r²SCAN run on AgCaF4 [I4/mcm] finished: calculated band gap = 0.00 eV
HSE06 run on NbO4Ti [Pmma] finished: total magnetic moment per atom = 0.17 μB/atom
PET-MAD-S 1.6 (machine-learned potential) run on Ba5S6Sn [C2/m] finished: average volume per atom = 31.7 Å3/atom
HSE06 run on AgAl6Cu [Fm-3m], copper-site platinum (PtCu), 1 out of 4 (remark: doubtful) finished: density of electronic states g(E) within roughly 0.4 eV on either side of the Fermi level = 0.330 states/eV per atom
LDA run on In4S2Se3Te [Pm], sheet, 1-layer-thick film (remark: doubtful) finished: conduction band minimum below the vacuum level = 5.59 eV
r²SCAN run on Ir13AuRh2 [Pmma], middle pair (remark: doubtful) finished: binding energy Eb of the defect pair (negative for attraction) = -0.024 eV
sX-LDA run on Ba2CaS3 [Immm], (0 1 0) face, 12.3 Å thick film finished: VBM depth below vacuum = 4.87 eV
GFN1-xTB (tight binding) run on CGe5Si6 [Pm] finished: density of electronic states g(E) within roughly 0.4 eV on either side of the Fermi level = 0.120 states/eV per atom